Within HSE06 with spin-orbit coupling, TlTeS [P1] is found to have a spin splitting at the conduction edge in HSE06 of 36 meV, a linear coefficient of the conduction edge's spin splitting in HSE06 of 0.54 eV Å, a share of Rashba's pattern in the conduction edge's spins in HSE06 of 36 %, a share of the conduction edge's spins on one axis in HSE06 of 60 %, an overall share of the conduction edge's spins on one axis in HSE06 of 59 % and a valley splitting of the valence edge in HSE06 of 0.000 meV. Within HSE06 with spin-orbit coupling, NO2SbF6 [Cmmm] is found to have a spin splitting at the conduction edge in HSE06 of 0.000 meV, a band gap with spin-orbit coupling in HSE06 of 5.76 eV, a spin splitting at the valence edge in HSE06 of 0.000 meV, a linear coefficient of the valence edge's spin splitting in HSE06 of 0.00 eV Å, a linear coefficient of the conduction edge's spin splitting in HSE06 of 0.00 eV Å and an excess of the least direct gap over the band gap with spin-orbit coupling in HSE06 of 0.06 eV.